DFT results

We ran PBEsol on Hf$_{0.5}$Zr$_{0.5}$O$_2$:(Y,F) in the polar Pca2₁ phase, 6.25% cation-site Y and 3.12% anion-site F (unstressed, disorder represented by a single Hf$_{15}$Zr$_{15}$Y$_2$O$_{62}$F$_2$ quasirandom cell) (remark: not checked against measurements) and found that its theoretical energy band gap (counting any defect levels) is 4.03 eV.

When P21/c HfO$_2$ with 12.5% of the cations replaced by Sc, charge-balanced by O vacancies at 3.12% site concentration (unstressed, disorder represented by a single Hf$_{28}$Sc$_4$O$_{62}$ quasirandom cell) is calculated with HSE06 on r2SCAN+rVV10 geometries (remark: not checked against measurements), the theoretical energy band gap (counting any defect levels) is 5.08 eV.

We ran HSE06 on r2SCAN+rVV10 geometries on wurtzite Ga0.75Sc0.25N with Gd on 2.08% of the cation sites (stress-free, one quasi-random Ga35Sc12GdN48 cell) (remark: this method missed its lab check; 4f levels left out) and found that its theoretical energy band gap (counting any defect levels) is 3.61 eV.

We ran DD-PBE0 on r2SCAN+rVV10 geometries on MgO:Be (rock salt, 4 Be_Mg in 16 f.u.) ((001)-oriented film epitaxially constrained to the VN lattice, one special quasirandom structure, space group P1) (remark: not checked against measurements) and found that its theoretical energy band gap is 8.03 eV.

We ran LDA on neodymium-doped wurtzite GaN (4.17% of cation sites) (unstressed, disorder represented by a single Ga$_{46}$Nd$_2$N$_{48}$ quasirandom cell) (remark: the same calculation in HSE06 missed its lab check; 4f levels left out) and found that its theoretical energy band gap (counting any defect levels) is 2.10 eV.

When Y/Ta-substituted BaTiO$_3$ in the perovskite structure (1 Ti-site Y and 1 Ti-site Ta per 8 f.u.) (minimum-energy configuration among those examined, no residual stress, sp. gr. Cm) is calculated with HSE06 on r2SCAN+rVV10 geometries (remark: not checked against measurements), the theoretical energy band gap is 3.63 eV.

When zinc blende Al0.67Sc0.33N with In on 16.7% of the cation sites (stress-free, one quasi-random Al24Sc16In8N48 cell) is calculated with HSE06 on r2SCAN+rVV10 geometries (remark: this method missed its lab check), the theoretical energy band gap (counting any defect levels) is 3.83 eV.

We ran r2SCAN+rVV10 on HfO$_2$:Y (Pca2₁, 6.25% cation-site substitution, 1.56% of O sites vacant for charge balance) ((001) film, +2% biaxial strain, one Hf$_{30}$Y$_2$O$_{63}$ SQS) (remark: not checked against measurements) and found that its theoretical energy band gap (counting any defect levels) is 3.83 eV.

We ran r2SCAN+rVV10 on P21/c Hf$_{0.5}$Zr$_{0.5}$O$_2$ with 9.38% of the cations replaced by Co, charge-balanced by O vacancies at 4.69% site concentration (unstressed, disorder represented by a single Zr$_{15}$Hf$_{14}$Co$_3$O$_{61}$ quasirandom cell) (remark: not checked against measurements) and found that its theoretical energy band gap (counting any defect levels) is 2.00 eV.

We ran HSE06 on r2SCAN+rVV10 geometries on the perovskite compound SrZrO$_3$ ((001) film, biaxial ε$_∥$ = 0%, SG Pnma) (remark: not checked against measurements) and found that its theoretical energy band gap is 5.35 eV.

When polar orthorhombic (Pca21) ZrO$_2$ with Ti on 6.25% of the cation sites ((111) thin film, in-plane biaxial strain 0%, one Zr$_{30}$Ti$_2$O$_{64}$ quasirandom supercell, homogeneous ferroelectric switching along the Pbcm path in which O²⁻ penetrates the cation planes) is calculated with HSE06 on r2SCAN+rVV10 geometries, the theoretical energy band gap (at the transition state) is 4.74 eV.

We ran PBEsol on tetragonal (P42/nmc) HfO$_2$ doped with 18.8 at.% Sn (cation basis) (unstressed, disorder represented by a single Hf$_{26}$Sn$_6$O$_{64}$ quasirandom cell) (remark: not checked against measurements; the tetragonal cell is distorted, and is tetragonal only on average) and found that its theoretical energy band gap (counting any defect levels) is 3.47 eV.

When B1-phase AlN with Er occupying 4.17% of cation sites (unstressed, disorder represented by a single Al$_{46}$Er$_2$N$_{48}$ quasirandom cell) is calculated with r2SCAN+rVV10 (remark: the same calculation in HSE06 missed its lab check; 4f levels left out), the theoretical energy band gap (counting any defect levels) is 4.58 eV.

We ran r2SCAN+rVV10 on the 180° domain wall parallel to (11-20) in AlN (wurtzite, P6_3mc) ((11-20) armchair IDB, ε$_{xx}$ = ε$_{yy}$ = +2% with z ∥ c) (remark: not checked against measurements; small changes of the gap are unreliable) and found that its theoretical energy band gap (of a single domain, on the supercell's k-mesh) is 4.47 eV, its theoretical energy band gap (with the walls, on the supercell's k-mesh) is 4.35 eV, its VBM energy measured from the VBM of a single domain is 0.09 eV and its conduction band edge energy referenced to the single-domain conduction band edge is -0.03 eV.

We ran r2SCAN+rVV10 on the 180° domain wall on (100) in polar orthorhombic (Pca21) HfO2 (with the tetragonal pattern reversed and the polar layers in register) (remark: not checked against measurements) and found that its theoretical energy band gap (of a single domain, on the supercell's k-mesh) is 4.98 eV, its theoretical energy band gap (with the walls, on the supercell's k-mesh) is 4.99 eV, its VBM energy measured from the VBM of a single domain is -0.03 eV and its conduction band edge energy referenced to the single-domain conduction band edge is -0.02 eV.

When a 4-layer MoSe$_2$ homostructure with AbA CaC AbA BaB interlayer registry (stacking order: bottom → top, anions: uppercase) is calculated with r2SCAN+rVV10 (remark: not checked against measurements), the theoretical energy band gap is 1.13 eV.